PBEsol+D3 predicts that CsNa2Sb in Fm-3m has an elastic constant C44 of 8.34 GPa, a Poisson's ratio (Hill average) of 0.266, a longitudinal speed of sound in a polycrystal of 2.914 km/s, a transverse speed of sound in a polycrystal of 1.646 km/s and an elastic Debye temperature of 173.4 K.
MEAM (force field) gives Fe7Ni2 in P-3m1 an elastic constant C44 of 58.58 GPa, a Poisson's ratio (Hill average) of 0.327, a longitudinal speed of sound in a polycrystal of 5.727 km/s, a transverse speed of sound in a polycrystal of 2.905 km/s and an elastic Debye temperature of 427.3 K.
PET-MAD-S 1.6 (machine-learned potential) predicts that Cs2NbCl4I2 in I4/mmm has an elastic constant C44 of 8.87 GPa, a Poisson's ratio (Hill average) of 0.257, a longitudinal speed of sound in a polycrystal of 2.289 km/s, a transverse speed of sound in a polycrystal of 1.309 km/s and an elastic Debye temperature of 131.9 K.
PET-OMAD-S (machine-learned potential) predicts that Mo2V2C3 in R3m has an elastic constant C44 of 91.66 GPa, a Poisson's ratio (Hill average) of 0.314, a longitudinal speed of sound in a polycrystal of 7.519 km/s, a transverse speed of sound in a polycrystal of 3.918 km/s and an elastic Debye temperature of 600.5 K.